First-principles data

Formula	Symmetry	System	Functional	Result
MnV$_3$	Cmmm	-1.2% uniaxial strain along [001]	PBE+rVV10L	N(E) within ~0.2 eV of E$_F$ 0.952 states/eV per atom; ΔE vs. the undeformed cell 1.237 meV per atom; axial stress under uniaxial loading (tensile positive) -2.470 GPa
TiNiSi4	R-3m	+0.5% uniaxial strain along [11-20]	DFT-r2SCAN	N(E) within ~0.2 eV of E$_F$ 0.313 states/eV per atom